Simulation summary

At the DFT (LDA) level, CaMnO3 (Pnma) (remark: not the ground state) shows a magnetization M of 0.60 μ_B/atom.
According to DFT (r2SCAN), Mg2Mn3O8 (C2/m) has a magnetization M of 0.69 μ_B/atom.